First-principles data

At the r2SCAN+rVV10 level, tetragonal (P42/nmc) HfO2 with Nb on 6.25% of the cation sites and N on 3.12% of the anion sites (stress-free, one quasi-random Hf30Nb2O62N2 cell) shows a mean Bader charge of Nb of 2.72 e, a mean Bader charge of Hf of 2.73 e, a mean Bader charge of O of -1.36 e and a mean Bader charge of N of -1.57 e.

According to r2SCAN+rVV10, Ca-Nb co-doped m-Hf$_{0.5}$Zr$_{0.5}$O$_{2}$ (P21/c), 6.25 cat% Ca and 12.5 cat% Nb (zero stress, one Hf$_{13}$Zr$_{13}$Nb$_{4}$Ca$_{2}$O$_{64}$ special quasirandom structure (SQS)) has a mean Bader charge of Nb of 2.86 e, a mean Bader charge of Hf of 2.72 e, a mean Bader charge of Zr of 2.68 e, a mean Bader charge of Ca of 1.58 e and a mean Bader charge of O of -1.33 e.

At the r2SCAN+rVV10 level, Hf$_{0.5}$Zr$_{0.5}$O$_{2}$ (polar orthorhombic, No. 29) doped with Nb on 6.25% of cation sites and N on 3.12% of anion sites (zero stress, one Hf$_{15}$Zr$_{15}$Nb$_{2}$O$_{62}$N$_{2}$ special quasirandom structure (SQS)) shows a mean Bader charge of Nb of 2.78 e, a mean Bader charge of Hf of 2.72 e, a mean Bader charge of Zr of 2.69 e, a mean Bader charge of O of -1.35 e and a mean Bader charge of N of -1.58 e.